Simulation summary

Formula, Symmetry, System, Method, Remark, Result
TiAl, "P4/mmm, no. 123", "freestanding 2.31 nm thick membrane with (111) surface orientation, made, slab of 10 atomic layers, Miller indices based on the 4-atom cell", RPBE on rescaled r²SCAN geometries, this method missed its lab check on elements' work functions, work function 4.20 eV
amorphous In-Ga oxide (In:Ga = 1:1), -, "O atom (neighbours Ga at 2.07 Å (which has 5 O), In at 2.17 Å (6 O), In at 2.20 Å (6 O), In at 2.34 Å (4 O); 4.18 Å from the defect) at an O vacancy holding one H (charge 0; as H on metal; the missing O was bonded to 1 In and 2 Ga; nearest metals In at 2.1 Å, Ga at 2.1 Å, Ga at 2.2 Å, Ga at 3.1 Å and In at 3.4 Å)", DFT (r2SCAN), a learned potential made the glass; this form is never the stable one in HSE06, net s spin on the atom (in its PAW sphere) 0.009 electrons; net p spin on the atom (in its PAW sphere) 0.056 electrons
"Si-O bond breaking in Si(OH)₃-OSi(CH₃)₃ by water attack in aqueous solution, as a cluster model of a silylated oxide or low-k film", -, "in neat water with 3 additional explicit waters, associative route", ωB97M-V/C-PCM//B3LYP-D4, "this method missed its lab check; in ωB97M-V/SMD it lies below a neighboring minimum, so is no barrier from that side", "Gibbs energy of the first transition state relative to the separated reactants (Si-O forms and 2 H transfers, 25 °C) 103.2 kJ/mol; Gibbs energy of the second transition state relative to the separated reactants (H transfer, 25 °C) 99.8 kJ/mol; Gibbs energy of the third transition state relative to the separated reactants (Si-O breaks, 25 °C) 78.5 kJ/mol"
aqueous cleavage of the Si-O bond of Si((CH2)3NH2)(OH)2-OSiH3 (a cluster model of a low-k film or a silane's monolayer) by acid hydrolysis with H3O⁺, -, "extra explicit waters: 3, etchant: 1 M, mechanism: associative", ωB97M-V/SMD//B3LYP-D4, this method missed its lab check, electronic energy of the reactant complex relative to the separated reactants -110.3 kJ/mol; electronic energy of the first intermediate relative to the separated reactants (adduct) -58.2 kJ/mol; electronic energy of the second transition state relative to the separated reactants (H transfer) -19.9 kJ/mol; electronic energy of the second intermediate relative to the separated reactants (adduct) -31.2 kJ/mol; electronic energy of the third transition state relative to the separated reactants (Si-O breaks and H transfer) -30.1 kJ/mol; electronic energy of the product complex relative to the separated reactants -91.4 kJ/mol
S in place of one Ti atom 0.2 Å below the Si/Ti-terminated Ti5Si3(0001) surface, -, S relaxes off the site, rev-vdW-DF2, this method missed its lab check on pure metals, "substitution energy (S taken from gaseous H2S minus H2, Ti returned to solid Ti) -1.22 eV; segregation energy (from the like site 5.1 Å deep, negative if this site is favored) -1.35 eV"
Co segregated at the Σ3 (112)[11̄0] symmetric tilt grain boundary in fcc Ir, -, "solute swapped for an Ir atom 3.7 Å from the plane of the boundary, one per 0.72 nm² of boundary area", DFT (r2SCAN), this method missed its lab check, segregation energy from a substitutional site in bulk Ir (negative if bound) -0.10 eV
(CH₃)₂NNH₂/Ru(0001) precovered with hfac at a density of 1.3 nm⁻², -, "1.59 nm² cell, hfac: hexafluoroacetylacetonate", RPBE//rev-vdW-DF2, the same calculation in rev-vdW-DF2 missed its lab check on clean surfaces, adsorption energy (negative if bound) -0.94 eV
RuAl, "Pm3̄m, no. 221", "silicon diffusion by exchange with a vacancy, solute Si substituted for Ru plus an Ru vacancy as the starting pair, whose minimum-energy configuration has Si on the Al site, rich conditions bounded by the pure elements or by vacancies forming spontaneously, ignoring competing phases", optB86b-vdW on r²SCAN geometries, the same calculation in r2SCAN missed its lab check; diffusion in real samples may be far faster, activation energy of diffusion with equilibrium vacancies (Ru-rich) 2.63 eV; activation energy of diffusion with equilibrium vacancies (Al-rich) 1.37 eV
zinc blende AlAs, -, "substitutional boron impurity at the arsenic site (BAs), charge-neutral, N↑ − N↓ = 2", r²SCAN + T-matrix and Boltzmann transport, "this method missed its lab check; leaves out scattering by the defect's spin or reorientation; rough, as its electronic state depends on the k-points; sensitive to a small gap between the defect's levels", threshold defect concentration (lowering the lattice thermal conductivity at 300 K by 10%) 1.1e+18 cm⁻³; threshold defect concentration (lowering the lattice thermal conductivity at 300 K by 50%) 1.8e+19 cm⁻³
Mn at the coincidence interface of Ir(111) with Ti(0001), -, "substituting on the most compressed Ir site, one solute atom per 1.02 nm², matched at 16:13 surface cells, rotated by 13.9°, Ti strained by 2.7% and 2.7%", DFT (r2SCAN), "not checked against measurements; an idealized interface, with no sites tried inside the Ti; the interface's composition is only metastable; a lower structure may exist", segregation energy from a substitutional site in bulk Ir (negative if bound) -0.03 eV
wurtzite GaN, P63mc, "Zn on Ga's site next to interstitial F, charge -1, Cs symmetry, local vibrational mode: the highest of 6, mostly of atoms other than the defect's F", RPBE at r²SCAN's lattice, may lie within the host's longitudinal optical band, harmonic wavenumber 760 cm-1
gas-phase dissociation TeMe(OSiMe3)⁺ → TeMe + OSiMe3⁺ (rearranged), -, -, ωB97M-V//ωB97X-D3(BJ), not checked against measurements, dissociation energy at 0 K 1.16 eV
gaseous Fe(C6H6)(C4H6)⁺, -, "doublet, cation of: (benzene)(butadiene)iron", ωB97X-D3(BJ), -, shortest Fe-C distance (center to ligand) 2.044 Å; longest Fe-C distance (center to ligand) 2.250 Å; C4H6-Fe-C6H6 angle 164 degrees
"intermediate in the aqueous cleavage of the Sn-O bond of Sn(OH)3-OIn(OH)2(H2O) (a cluster model of an oxide of In, Ga, Zn or Sn, such as IGZO or ITO) by H2O2 (keeping its O-O bond)", -, "3 further explicit waters, etchant at 1 mol/L, a path on which the metal first binds the new group; at this point: with the bond whole and a new group other than water on the metal", B3LYP-D4/C-PCM, -, Sn-O distance (bond to the leaving group) 2.146 Å
freestanding 1LG, -, "one impact of a neutral 25 eV Ar atom, 0° incidence, aimed 0.1 Å from the midpoint of the widest opening between the uppermost atoms, line of flight 1.32 Å from a top-layer C atom and 1.36 Å from a second top-layer C atom, T_slab = 0 K, at the force maximum on the projectile", r²SCAN molecular dynamics, "one trajectory, not a mean", "force on the projectile 26.5 eV/Å; distance from the projectile to the nearest C atom 1.92 Å; depth of the projectile (below the host's highest atom, negative above it) -1.13 Å; kinetic energy of the projectile 6.49 eV"
monolayer MoS₂ containing O_S substitutional defects at 2.9 nm⁻², -, "recoil ejection of MoO from the surface, 19.29 eV recoil along the outward surface normal applied to MoO as a unit, bridging ligands included, 4 Mo-S, 1 Mo-O and 2 O-Mo surface bonds, Mo 1.66 Å beneath the topmost atom, 1.40 nm² supercell, T = 0 K, single MD trajectory, fragment taken as the kicked atoms with any ligands carried along, less any that detached", r²SCAN molecular dynamics, -, rise of the departing fragment (at 9.31 fs) 0.52 Å; rise of the departing fragment (at 20.25 fs) 1.03 Å; rise of the departing fragment (at 32.72 fs) 1.51 Å; rise of the departing fragment (at 46.12 fs) 2.01 Å; rise of the departing fragment (at 60.26 fs) 2.52 Å; rise of the departing fragment (at 75.11 fs) 3.00 Å
ordered In₀.₅Al₀.₅P, "P4̄m2, no. 115", substitutional cobalt impurity at the indium site (CoIn), hybrid DFT (HSE06), this method missed its lab check on levels, emission width at 300 K (electron capture at charge 0) 0.25 eV
AuAl2, Fm-3m, "free-standing 2.97 nm thick (110) film, 14 atomic layers, 300 K, current along [001]", DFT (r2SCAN), not checked against measurements, ballistic conductance per width 23.3 G₀/nm; ballistic conductance per cross-sectional area 0.608 ×10¹⁵ S/m²; ratio to the bulk's ballistic conductance per area 0.829; ratio to the bulk's conductivity (at the same constant relaxation time) 0.593
α-quartz GeO2, P3121, "F on O's site next to a vacancy of O, charge 0, spin 1/2, about C1 symmetry, nucleus: O with 2 Ge at 1.74 to 1.78 Å, 4.13 Å from the atom with the most spin", hybrid DFT (HSE06), this charge is never the stable one, principal ¹⁷O hyperfine value (smallest in size) -45.8 MHz; principal ¹⁷O hyperfine value (middle in size) -46.6 MHz; principal ¹⁷O hyperfine value (largest in size) -82.3 MHz; core-polarization part of the isotropic ¹⁷O hyperfine coupling 8.64 MHz
hexagonal La2O3, P-3m1, Ba on La's site, DD-RSH-CAM, r2SCAN misplaces the host's 4f levels; the carriers may be the host's own; a charge may not be stable; the host's gap may be too wide; this method missed its lab check, transition level above valence band (+2/+1) 1.33 eV; transition level below conduction band (+2/+1) 4.91 eV
amorphous In-Ga-O with In:Ga = 2:1, -, "O atom (neighbours In at 2.09 Å (which has 5 O), In at 2.10 Å (5 O), In at 2.23 Å (6 O); 2.7 Å from the defect) at an O vacancy holding one H (charge +1; as H on metal; the missing O was bonded to 2 In and 1 Ga; nearest metals Ga at 2.0 Å, In at 2.1 Å, In at 2.2 Å, In at 3.4 Å and In at 3.6 Å)", DFT (r2SCAN), such values missed their lab check; a learned potential made the glass; includes a lasting rearrangement of the glass, quadrupole coupling C_Q of ¹⁷O 5.26 MHz; field-gradient asymmetry η 0.74
"Br-substituted CdTe (F-43m, 6.25% Br occupancy on the Te site, 9.0×10²⁰ cm⁻³)", -, "periodically repeated neutral impurity, at the pure host's r2SCAN+rVV10 lattice constants, SOC not included", LAK on r²SCAN geometries, the same calculation in HSE06 missed its lab check, rise of the absorption edge (undoped host with as many electrons in rigid bands) 1.209 eV; optical effective mass (undoped host with as many electrons in rigid bands) 0.363 m_e; unscreened plasma energy (undoped host with as many electrons in rigid bands) 1.85 eV
"bare Si(111), with adatoms and rest atoms (2×2)", -, "O atom (in CO; bonded to C) of reacted CO (inserted into a surface Si-Si bond), coverage 0.65 per nm²", r²SCAN ΔSCF on r²SCAN+rVV10 geometries, "the real surface's full reconstruction is left out; other products may be lower; less sure, as electrons probably drifted into a level that the hole pulls down", "core-level O 1s binding energy (from the vacuum level of the adsorbate-free surface, calibrated to one measured line) 535.87 eV"
"SiH₂Cl on silicon-terminated CoSi₂(111) with a pre-existing 1,4-diisopropyl-1,4-diazabutadiene (iPr-DAD) coverage of 0.7 per nm²", -, "1.49 nm² cell, iPr-dad: 1,4-diisopropyl-1,4-diazabutadiene", optB88-vdW//rev-vdW-DF2, the same calculation in rev-vdW-DF2 missed its lab check on clean surfaces; the clean surface's cell may differ in width, change in adsorption energy from the clean surface (positive if weaker) -0.18 eV